YAG (Y3Al5O12), Ir incorporated on the Al sublattice, on the 16a site with 6 O neighbours at a mean 1.92 Å
functional: DFT (r2SCAN)
distance from the Ir atom to its nearest neighbour, O (charge +2): 1.97 Å
displacement of the Ir atom from the lattice site (charge +2): 0.00 Å
distance from the Ir atom to its nearest neighbour, O (charge +1): 2.00 Å
displacement of the Ir atom from the lattice site (charge +1): 0.00 Å
distance from the Ir atom to its nearest neighbour, O (charge 0): 2.08 Å
displacement of the Ir atom from the lattice site (charge 0): 0.00 Å

alpha-cristobalite SiO2 (101) surface carrying 4.9 × 10¹⁴ single silanols/cm², band of the O-H stretch of OH bonded to Si (one mode per cell) at the reacting site before the step B-O-H* + Hf(NMe2)4 → B-O-Hf(NMe2)3* + HNMe2 (earlier: BCl3 binds at O-H and loses Cl as HCl, then H2O replaces the grafted group's Cl with OH, releasing HCl (twice)), 1.6 nm² cell
functional: rev-vdW-DF2
mean length of the stretching bonds: 0.976 Å